At the r2SCAN+rVV10 level, Na4Ca2SiAs4 (Cc) shows a nearest neighbours (Si–As) of 2.35 Å, a nearest neighbours (Na–As) of 2.85 Å and a nearest neighbours (Ca–As) of 2.97 Å.

According to r2SCAN, the La-Pd-Ga-Al compound La2Pd3GaAl4 (P-4m2) has a nearest neighbours (Pd–Al) of 2.50 Å, a nearest neighbours (Ga–Al) of 2.60 Å and a nearest neighbours (La–Al) of 3.31 Å.

According to r2SCAN+rVV10, C12H12CuN12 (C2/c) has a nearest neighbours (C–H) of 1.08 Å, a nearest neighbours (N–N) of 1.16 Å, a nearest neighbours (C–N) of 1.32 Å, a nearest neighbours (C–C) of 1.39 Å and a nearest neighbours (Cu–N) of 1.93 Å.

According to r2SCAN, the Nb-Zn compound Nb3Zn (Pm-3n) has a nearest neighbours (Nb–Nb) of 2.57 Å and a nearest neighbours (Nb–Zn) of 2.88 Å.

At the r2SCAN+U level, MgFeGa4O8 (Cm) shows a nearest neighbours (Ga–O) of 1.88 Å, a nearest neighbours (Mg–O) of 1.93 Å and a nearest neighbours (Fe–O) of 2.07 Å.

At the r2SCAN+rVV10 level, the Ca-Pt-Sn-Bi compound Ca3PtSn3Bi2 (P-62m) shows a nearest neighbours (Pt–Sn) of 2.84 Å, a nearest neighbours (Ca–Pt) of 3.09 Å and a nearest neighbours (Sn–Bi) of 3.23 Å.

According to r2SCAN+rVV10, ordered Cs0.5Li0.5LaTe2 (Cmcm) has a nearest neighbours (Li–Te) of 2.74 Å, a nearest neighbours (La–Te) of 3.19 Å and a nearest neighbours (Cs–Te) of 3.74 Å.

At the r2SCAN level, the Pd-Au-In compound Pd5AuIn2 (I4/mmm) shows a nearest neighbours (Pd–Au) of 2.82 Å, a nearest neighbours (Pd–In) of 2.82 Å and a nearest neighbours (Pd–Pd) of 2.82 Å.

At the r2SCAN level, the W-Rh-Pd compound WRhPd (Cmcm) shows a nearest neighbours (Rh–Rh) of 2.70 Å, a nearest neighbours (W–Rh) of 2.70 Å and a nearest neighbours (Pd–Pd) of 2.72 Å.

At the r2SCAN level, L12 Pt3Zn (Pm-3m) shows a nearest neighbours (Pt–Pt) of 2.75 Å and a nearest neighbours (Pt–Zn) of 2.75 Å.

According to r2SCAN+rVV10, calcium gallium chloride (Ca3Ga2Cl8) (C2/m) has a nearest neighbours (Ca–Cl) of 2.70 Å and a nearest neighbours (Ga–Cl) of 2.84 Å.

At the r2SCAN+rVV10 level, sodium iridium chloride (NaIrCl4) (C2/m) shows a nearest neighbours (Ir–Cl) of 2.36 Å and a nearest neighbours (Na–Cl) of 2.71 Å.

At the r2SCAN level, the Sr-Rh-Ag compound Sr2RhAg2 (C2/m) shows a nearest neighbours (Rh–Ag) of 2.67 Å and a nearest neighbours (Sr–Rh) of 3.06 Å.

At the r2SCAN level, Y4Zn3Ga (R-3m) shows a nearest neighbours (Y–Zn) of 3.03 Å and a nearest neighbours (Y–Ga) of 3.09 Å.

At the r2SCAN level, the Mo-Fe-Rh compound MoFeRh6 (P4/mmm) shows a nearest neighbours (Mo–Rh) of 2.68 Å, a nearest neighbours (Rh–Rh) of 2.68 Å and a nearest neighbours (Fe–Rh) of 2.69 Å.

According to r2SCAN, Ni6GeSe2 (I4mm) has a nearest neighbours (Ni–Se) of 2.29 Å, a nearest neighbours (Ni–Ge) of 2.48 Å and a nearest neighbours (Ni–Ni) of 2.49 Å.

At the r2SCAN+rVV10 level, (NH4)3(HSO4)(SO4) (C2) shows a nearest neighbours (N–H) of 1.02 Å, a nearest neighbours (H–O) of 1.04 Å and a nearest neighbours (S–O) of 1.45 Å.

At the r2SCAN level, NbCrGaC (P-6m2) shows a nearest neighbours (Cr–C) of 1.99 Å, a nearest neighbours (Nb–C) of 2.21 Å, a nearest neighbours (Cr–Ga) of 2.71 Å and a nearest neighbours (Nb–Ga) of 2.83 Å.

At the r2SCAN level, lanthanum thulium copper sulfide (La2TmCuS5) (Cmc21) shows a nearest neighbours (Cu–S) of 2.27 Å, a nearest neighbours (Tm–S) of 2.64 Å and a nearest neighbours (La–S) of 2.91 Å.

At the r2SCAN+rVV10 level, C22H18CuN2O18Yb2 (P-1) shows a nearest neighbours (H–O) of 0.98 Å, a nearest neighbours (H–C) of 1.08 Å, a nearest neighbours (C–O) of 1.24 Å, a nearest neighbours (N–C) of 1.33 Å, a nearest neighbours (C–C) of 1.38 Å and a nearest neighbours (N–Cu) of 1.94 Å.

According to r2SCAN+U, Rb2UCl4F2 (C2/m) has a nearest neighbours (U–F) of 2.09 Å, a nearest neighbours (U–Cl) of 2.69 Å and a nearest neighbours (Rb–F) of 2.91 Å.

At the r2SCAN level, calcium iron aluminum carbide (CaFe2Al2C) (P4/mmm) shows a nearest neighbours (Fe–C) of 1.95 Å, a nearest neighbours (Fe–Al) of 2.48 Å and a nearest neighbours (Ca–C) of 2.87 Å.

According to r2SCAN, the Hf-Nb-Ir compound HfNbIr6 (P4/mmm) has a nearest neighbours (Ir–Ir) of 2.72 Å, a nearest neighbours (Nb–Ir) of 2.75 Å and a nearest neighbours (Hf–Ir) of 2.77 Å.

At the r2SCAN+rVV10 level, RbNaZrS3 (C2/c) shows a nearest neighbours (Zr–S) of 2.36 Å, a nearest neighbours (Na–S) of 2.71 Å and a nearest neighbours (Rb–S) of 3.44 Å.